- GaAs [F-43m], ordered alloy with beryllium at a site fraction x = 1/8 on the gallium sublattice, F-43m Ga7BeAs8 cell, zero net charge, [111] tensile loading, transverse and shear stresses relaxed: DFT-r2SCAN smallest beryllium–arsenic separation at maximum stress between atoms that were neighbours at zero strain 2.27 angstrom, max. Be-As interatomic distance at max. stress (zero-strain neighbor list) 2.84 angstrom, smallest gallium–arsenic separation at maximum stress between atoms that were neighbours at zero strain 2.46 angstrom, max. Ga-As interatomic distance at max. stress (zero-strain neighbor list) 2.72 angstrom